1. PrCo2P2 (I4/mmm): r²SCAN formation energy -0.98 eV per atom
2. Be₄TiN₄ (P2/c): r²SCAN formation energy -1.20 eV per atom
3. ZnSe₂ (P4₂/m): r2SCAN+rVV10 formation energy -0.39 eV per atom
4. Ce2BiO6 (I4/mmm): r2SCAN+rVV10 formation energy -2.83 eV per atom
5. Ga8P8H3Cl3 (C2/m): r2SCAN+rVV10 formation energy -0.58 eV per atom
6. Mo₂AlC MAX phase: r²SCAN formation energy -0.17 eV per atom
7. WSi₂P₄ (R3m): r²SCAN formation energy -0.30 eV per atom
8. Cd6GeTe8 (F-43m): r2SCAN+rVV10 formation energy -0.36 eV per atom
9. Si₃₉BC₃₉As (P1): r²SCAN formation energy -0.26 eV per atom
10. Tl₂TiO₃ (P1̄): HSEsol formation energy -1.94 eV per atom
11. BiTa₇V₇ReO₄₀ (P1): r2SCANh formation energy -2.65 eV per atom
12. LuMg₂O₂(BO₃) (Pbam): r2SCAN+rVV10 formation energy -3.16 eV per atom
13. double perovskite LiBa₂OsO₆: r2SCAN+U formation energy -2.21 eV per atom
14. ordered ZrNiGe₀.₇₅Si₀.₂₅ (P4̄3m): r2SCAN+rVV10 formation energy -0.87 eV per atom
15. NaCa₃CoO₆ (C2): r²SCAN formation energy -2.10 eV per atom
16. ScTc₂ (Fd3̄m): r²SCAN formation energy -0.29 eV per atom